Simulation summary

harmonic transition-state theory on r²SCAN+rVV10//rev-vdW-DF2 predicts that the CH₃CH₂OH* + Cl* → CH₃CH₂O* + HCl* step on the (0001) surface of Ru (remark: the same calculation in rev-vdW-DF2 missed its lab check on barriers) has a log10(k_f/s⁻¹) at 200 °C, per site at unit coverages of -5.1, a log10(k_f/s⁻¹) at 300 °C, per site at unit coverages of -1.8, a log10(k_f/s⁻¹) at 400 °C, per site at unit coverages of 0.6 and a log10 of the reverse rate constant in s⁻¹ at 300 °C, per site at unit coverages of 8.2.